We ran r2SCAN meta-GGA on Ag$_{2}$ZnP$_{2}$O$_{7}$ in P4$_{2}$/mnm and found that its average Ag Bader charge is 0.76 e, its average Zn Bader charge is 1.41 e, its average P Bader charge is 3.86 e and its average O Bader charge is -1.52 e.
When RbCmTe4 in P4/nbm is calculated with r²SCAN+rVV10, the average Rb Bader charge is 0.79 e, the ⟨q$_{Bader}$⟩(Cm) is 1.61 e and the average Te Bader charge is -0.60 e.
When intermetallic SrLaIn in P3m1 is calculated with r2SCAN meta-GGA, the average Sr Bader charge is 1.18 e, the average La Bader charge is 0.96 e and the average In Bader charge is -2.14 e.
When Rb3CrNp3Se8 in R-3m is calculated with r²SCAN+rVV10, the average Rb Bader charge is 0.80 e, the average Cr Bader charge is 1.29 e, the average Np Bader charge is 1.84 e and the average Se Bader charge is -1.15 e.
When YMgRh in Pnma is calculated with r2SCAN meta-GGA, the average Y Bader charge is 1.57 e, the average Mg Bader charge is 1.41 e and the average Rh Bader charge is -2.98 e.
We ran r²SCAN+rVV10 on Rb$_{4}$Au$_{2}$AsP in Amm2 and found that its average Rb Bader charge is 0.74 e, its average Au Bader charge is -0.53 e, its average As Bader charge is -0.96 e and its average P Bader charge is -0.94 e.
When silver platinum sulfide (AgPt$_{2}$S$_{3}$) in P$\bar{3}$m1 is calculated with r2SCAN meta-GGA, the average Ag Bader charge is 0.45 e, the average Pt Bader charge is 0.30 e and the average S Bader charge is -0.35 e.
When SrTaS3 in Pnma is calculated with r2SCAN meta-GGA, the average Sr Bader charge is 1.54 e, the average Ta Bader charge is 2.03 e and the average S Bader charge is -1.19 e.
We ran r2SCAN meta-GGA on Lu5Si3C in P63/mcm and found that its average Lu Bader charge is 1.58 e, its average Si Bader charge is -1.94 e and its average C Bader charge is -2.07 e.
When Sc$_{4}$GaAsTe$_{2}$ in P2/m is calculated with r2SCAN meta-GGA, the average Sc Bader charge is 1.58 e, the average Ga Bader charge is -1.85 e, the average As Bader charge is -1.81 e and the average Te Bader charge is -1.32 e.
We ran r²SCAN+rVV10 on rubidium sodium sulfide (RbNaS) in P4/nmm and found that its average Rb Bader charge is 0.77 e, its average Na Bader charge is 0.82 e and its average S Bader charge is -1.59 e.
When rubidium platinum hydride (Rb$_{2}$PtH$_{2}$) in I4/mmm is calculated with r²SCAN+rVV10, the average Rb Bader charge is 0.78 e, the average Pt Bader charge is -0.76 e and the average H Bader charge is -0.40 e.
When Na3Y3US8 in R-3m is calculated with r2SCAN meta-GGA, the average Na Bader charge is 0.87 e, the average Y Bader charge is 2.04 e, the average U Bader charge is 2.12 e and the average S Bader charge is -1.36 e.
When CsRb(BH$_{4}$)$_{2}$ in R$\bar{3}$m is calculated with r2SCAN meta-GGA, the average Cs Bader charge is 0.86 e, the average Rb Bader charge is 0.87 e, the average B Bader charge is 1.80 e and the average H Bader charge is -0.67 e.
When thallium calcium indium chloride (Tl$_{2}$CaInCl$_{5}$) in Cmc2$_{1}$ is calculated with r²SCAN+rVV10, the average Tl Bader charge is 0.73 e, the average Ca Bader charge is 1.60 e, the average In Bader charge is 0.77 e and the average Cl Bader charge is -0.76 e.
When intermetallic Y$_{3}$MgCo$_{8}$ in R3m is calculated with r2SCAN meta-GGA, the average Y Bader charge is 1.47 e, the average Mg Bader charge is 1.53 e and the average Co Bader charge is -0.74 e.
When TlCu2Se2 in I4/mmm is calculated with r2SCAN meta-GGA, the average Tl Bader charge is 0.59 e, the average Cu Bader charge is 0.42 e and the average Se Bader charge is -0.72 e.
We ran r2SCAN meta-GGA on MgNiPt2 in P4/mmm and found that its average Mg Bader charge is 1.63 e, its average Ni Bader charge is 0.36 e and its average Pt Bader charge is -1.00 e.
When Y5Te5Se2 in C2/m is calculated with r²SCAN+rVV10, the average Y Bader charge is 1.85 e, the average Te Bader charge is -1.31 e and the average Se Bader charge is -1.35 e.
We ran r2SCAN meta-GGA on PtGeBi in P2$_{1}$3 and found that its average Pt Bader charge is -0.92 e, its average Ge Bader charge is 0.38 e and its average Bi Bader charge is 0.54 e.
We ran r²SCAN+rVV10 on Al$_{2}$Si$_{2}$O$_{5}$(OH)$_{4}$ in Cc and found that its average Al Bader charge is 2.60 e, its average H Bader charge is 0.61 e, its average Si Bader charge is 3.35 e and its average O Bader charge is -1.59 e.
When C$_{9}$H$_{6}$Br$_{3}$N in P$\bar{1}$ is calculated with r²SCAN+rVV10, the average C Bader charge is 0.13 e, the average H Bader charge is 0.08 e, the average N Bader charge is -1.34 e and the average Br Bader charge is -0.08 e.
We ran r2SCAN meta-GGA on YBO$_{3}$ in R$\bar{3}$c and found that its average Y Bader charge is 2.33 e, its average B Bader charge is 2.41 e and its average O Bader charge is -1.58 e.
We ran r2SCAN meta-GGA on Na2Cd3(P2O7)2 in P-1 and found that its average Na Bader charge is 0.90 e, its average Cd Bader charge is 1.45 e, its average P Bader charge is 3.87 e and its average O Bader charge is -1.54 e.